First-principles data

compound	symmetry	case	method	remark	result
cubic K₂SnBr₆	Fm3̄m, No. 225	-	PBE+D3(BJ)	-	calculated band gap 1.1 eV
TaNbSe₅	Cmcm, No. 63	-	PBE	-	density 3.954 g/cm³; mean distance to the nearest neighbour 2.451 Å; lattice constant a 9.672 Å; lattice constant b 11.98 Å; lattice constant c 9.692 Å; mean distance from the Se site to its 2 nearest neighbours 2.474 Å
BeGeCTe	I2₁2₁2₁, No. 24	-	r2SCAN	-	density 5.449 g/cm³; mean distance to the nearest neighbour 2.090 Å; lattice constant a 4.955 Å; lattice constant b 5.011 Å; lattice constant c 10.86 Å; mean distance from the Ge site to its 2 nearest neighbours 2.019 Å
V₂CN	P3̄m1, No. 164	spin polarization neglected	PBE	doubtful: it includes the strain energy of another functional's geometry	energy relative to the ferromagnetic start 4.77 meV per V atom
MgZnO₂	P3m1, No. 156	[112̄0] axis strained uniaxially by +1.5%	MACE-MPA-0 (machine-learned potential)	-	energy relative to the unstrained cell 1.022 meV/atom; uniaxial stress, positive in tension 1.758 GPa
ScInAlN₃	Imm2, No. 44	[001] axis strained uniaxially by -1%	PBEsol	-	longest distance from Sc to its first shell of neighbours 2.272 Å; mean transverse strain 0.239 %
Cd₄Hg₂S₃Se₃	P3m1, No. 156	-	rSCAN	doubtful: it includes the strain energy of another functional's geometry	formation energy -0.6 eV per atom
SiO2	Pna21	+3% biaxial strain in the (001) plane, other dimensions held	PBE	-	energy relative to the unstrained cell 4.278 meV/atom; mean in-plane stress, positive in tension 1.604 GPa
In₂AlN₃	P3̄m1, No. 164	[112̄0] axis strained uniaxially by +2.4%	PBE	-	hole mass (harmonic mean over directions) 0.627 m_e
HfSnSeS3	-	sheet, -0.8% uniaxial strain in its plane, at right angles to a shortest lattice vector	PBE	-	electron affinity 6.2 eV
Fe₂PtPd	Pmm2, No. 25	alternating spin-up and spin-down (010) planes	r2SCAN	doubtful: it includes the strain energy of another functional's geometry	energy relative to the ferromagnetic start 273.8 meV per Fe atom
Mo2Al3	I4/mmm	-	PET-MAD-S 1.6 (machine-learned potential)	-	shear modulus (Hill average) 67.44 GPa; Young's modulus (Hill average) 174.6 GPa; elastic constant C11 178.9 GPa; elastic constant C12 137.2 GPa; elastic constant C13 85.36 GPa; elastic constant C33 314.9 GPa